Simulation summary

Crystal; Space group; System; Method; Remark; Result
PdPt3Zn4; P4/mmm; -; PBEsol; -; E_f -0.6 eV/atom
FeN4; P-1; -2% biaxial strain in the (001) plane; r2SCAN; -; volume per atom 7 Å^3/atom
Li2ThPbSe4; P2/m; -; HSE06; -; calculated electronic band gap 1.9 eV
ZrAuGe2; P4/nmm; -; PBEsol; without LO-TO splitting; highest Γ-point phonon frequency 219 cm⁻¹
Zn6HfO8; Fm-3m; -; r2SCAN; -; calculated E_g^dir 1.852 eV
YSi2; P6/mmm; +1.2% shear strain between [0001] and [1-100]; r2SCAN; without LO-TO splitting; highest Γ-point phonon frequency 405 cm⁻¹
K3TeH; Pm-3m; -; PBEsol; without LO-TO splitting; highest Γ-point phonon frequency 683 cm⁻¹
ordered Mg0.25Zn0.75Se; P-4m2; -; SevenNet-l3i5 (machine-learned potential); -; K_0 53 GPa
CuGaSeTe; I212121; +2.4% biaxial strain in the (100) plane; HSE06; -; volume per atom 25 Å^3/atom
In3AlSb2As2; R3m; +1.2% biaxial strain in the (0001) plane; HSE06; -; calculated electronic band gap 0.0 eV
AlB2-type ZrB2; P6/mmm; +1% biaxial strain in the (10-10) plane; SCAN; -; "N(E) within ~0.2 eV of E_F 0.099 states/eV per atom; strain energy 3.799 meV/atom; average in-plane stress (tensile positive) 5.833 GPa"
NbTa5; Cmmm; -; BEEF-vdW; -; N(E) within ~0.4 eV of E_F 1.395 states/eV per atom